Cr diffusion by exchange with a vacancy in RhAl (rhodium aluminide) (Pm-3m) (Al-site substitutional–vacancy pair, vacancy also on the Al site) was studied in RPBE on r2SCAN geometries (remark: the same calculation in r2SCAN missed its lab check), where its activation energy of diffusion at a fixed vacancy concentration equals 2.73 eV.